Simulation summary

Q: What does HSE give for Cr on Al's site in wurtzite AlN [P63mc] (charge +2, spin 1/2, about Cs symmetry, nucleus: Al with 4 N at 1.87 to 1.97 Å, 3.16 Å from the atom with the most spin, mean of 2 alike) (remark: the isotropic part lacks core polarization)?
A: The isotropic ²⁷Al HFCC is 12.6 MHz and the ²⁷Al anisotropic hyperfine constant b (A∥ = a + 2b) is 1.40 MHz.

Task: estimate the GGA-PBEsol result for monoclinic (P21/c) Hf0.5Zr0.5O2 with Al on 6.25% and Gd on 6.25% of cation sites and compensating vacancies on 3.12% of O sites (zero pressure, one Hf14Zr14Al2Gd2O62 SQS) (remark: not checked against measurements; a more distorted form of the stress-free monoclinic phase is lower).
Answer: energy relative to the polar orthorhombic Pca2_1 phase -38.9 meV per formula unit

Task: estimate the rev-vdW-DF2 result for the reaction NH3* + F* → NH2* + HF* on Si/Ti-terminated Ti5Si3(0001) (remark: the program warned about an electronic state).
Answer: nitrogen-hydrogen distance in the activated complex (bond being broken) 2.29 angstrom, length of the forming H-F bond in the transition state 0.95 angstrom, absolute value of the transition-state imaginary frequency, frozen slab 375 cm⁻¹, net Bader charge of the adsorbate at the transition state -0.73 e and ZPE correction to Ea,fwd -0.14 eV

Task: estimate the r2SCAN+rVV10 result for the band of the Hf-O stretch of OH bonded to Hf (mixed with the Hf-O stretch of O bonded to Hf and Si; the lower in wavenumber of 2 such; one mode per cell) at the reacting site after the step Hf-O-H* + SiH(NMe2)3 → Hf-O-SiH(NMe2)2* + HNMe2 (earlier: HfCl4 binds at O-H and loses Cl as HCl, then H2O replaces the grafted group's Cl with OH, releasing HCl (three times)) on Q³ α-cristobalite SiO2(101) surface (4.9 SiOH nm⁻²) (supercell cross-section 1.6 nm²) (remark: the product may have lower forms).
Answer: mean bond length ⟨r⟩ of the stretching bonds 2.049 angstrom and longitudinal Cartesian force constant between the bonded atoms 11.9 eV/Å²

Q: What does r2SCAN on HSE06 geometries give for a nearest-neighbor F(i)–Nb(Zr) pair in monoclinic ZrO2 [P21/c] (charge -1, spin 1/2, about C1 symmetry, nucleus: Nb with 7 O at 1.97 to 2.39 Å, part of the defect and with the most spin) (remark: not checked against measurements; the sign means little, as η is near 1)?
A: The ⁹³Nb quadrupolar coupling constant (CQ) is -65.5 MHz.

Q: What does r2SCAN+rVV10 give for (0001)-oriented wurtzite Al0.67Sc0.33N between short-circuited titanium-terminated TiN(111) electrodes (8 cation planes thick, ordered alloy with zigzag chains of the rarer cation, rock-salt TiN strained to fit the film, abrupt single-domain model, with Ru in place of the metal of the electrode's first plane at its top interface, polarized toward the top interface, planes counted from the interface that the polarization points away from) (remark: not checked against measurements; the electrode is strained by up to 5.6%)?
A: The layer-averaged cation Bader charge (cation layer 7) is 2.23 e and the layer-averaged cation Bader charge (cation layer 8) is 2.13 e.

Q: What does HSE give for interstitial O near the SiO2 interfaces with the +c and −c polar faces of 4H-SiC (interface model 3) (0.7 Å into the amorphous SiO2 from interface 1, the Si face, (0001), of 4H-SiC against SiO2, bonded to 1 C + 1 Si at charge +2, bonded to 2 Si at charge -2) (remark: one site in one model; one charge is only metastable; a charge may be bound only by the small cell; this method missed its lab check)?
A: The (-1/-2) charge transition level above the VBM of amorphous SiO2 is 6.27 eV and the E_CBM(a-SiO2) − ε(-1/-2) is 1.20 eV.

Task: estimate the LAK on r2SCAN geometries result for an O atom (bonded to 3 Ga; 3.85 Å from the defect) at interstitial H (charge -1; as a hydroxyl; nearest metals Ga at 2.4 Å, Zn at 2.6 Å, Zn at 2.7 Å, Zn at 2.8 Å and Zn at 2.8 Å) in amorphous Ga-Zn oxide (Ga:Zn = 1:5) (remark: such values missed their lab check; a learned potential made the glass; metals trap two of the electrons, and in HSE06 such forms are almost never as stable as charge +1; includes a lasting rearrangement of the glass).
Answer: C_Q(¹⁷O) 5.67 MHz

Task: estimate the r²SCAN result for an O atom (bonded to 2 In and 1 Ga; 2.89 Å from the defect) at an O vacancy with one H 2.6 Å away (charge -1; as H on metal; the missing O was bonded to 3 In; the metals nearest to the vacant site are In at 1.9 Å, In at 2.2 Å, In at 2.3 Å, In at 2.9 Å and Zn at 3.2 Å) in amorphous indium gallium zinc oxide with an atomic ratio of In:Ga:Zn = 10:1:1 (remark: not checked against measurements; a learned potential made the glass; it may ionize in a larger cell; metals trap two of the electrons, and in HSE06 such forms are almost never as stable as charge +1; without the cell's charged background, about 0.2 eV higher per unit of positive charge; with the core hole its sign may differ).
Answer: initial-state chemical shift of the O 1s binding energy from its mean in the defect-free film -0.06 eV and O 1s binding energy shift in the initial-state approximation, relative to the same atom without the defect -0.23 eV

Q: What does HSE06-D3(BJ)//r2SCAN+rVV10 give for the ligand transfer F* + Ga(CH3)3 → CH3* + GaF(CH3)2, which hands CH3 to a top Hf atom (originally bonded to 5 F and 1 O) on amorphous HfO2 with 6.7×10¹⁴ F atoms/cm² (1.19 nm^2 surface supercell) (remark: not checked against measurements; one patch of a glass that a learned potential made; the surface is metastable, as it has a lower form)?
A: The adsorption energy E_ads prior to reaction, with negative values for exothermic adsorption is -1.06 eV, the ΔE_rxn (separated reactants → separated products) is 0.92 eV, the final-state energy before desorption, relative to the separated reactants is -0.65 eV and the product desorption energy is 1.57 eV.

Q: What does ωB97M-V/SMD//B3LYP-D4 give for the third intermediate in the aqueous cleavage of the Ti-O bond of Ti(OH)2F-OTi(OH)3 (a cluster model of TiO2) by H2O2 (keeping its O-O bond) (3 further explicit waters, etchant at 1 mol/L, a path on which the metal first binds the new group; at this point: with the bond whole and a new group other than water on the metal)?
A: The Wiberg bond index of the Ti–O bond to the leaving group is 0.51 and the IAO charge on the leaving O is -0.82 e.

Q: What does DD-PBE0 on HSE06 geometries give for the Be(Ga) defect in monoclinic Ga2O3 (charge 0, spin 1/2, on the Ga site with 4 O at a mean 1.84 Å, about Cs symmetry, nucleus: O with 1 Be at 1.98 Å and 2 Ga at 2.09 Å, with the most spin)?
A: The a_iso(¹⁷O) is -52.9 MHz, the A_dip(¹⁷O) (A∥ = A_iso + 2A_dip) is -134 MHz, the quadrupolar coupling constant χ of oxygen-17 is -14.4 MHz and the Voronoi spin population of the atom is 0.925 electrons.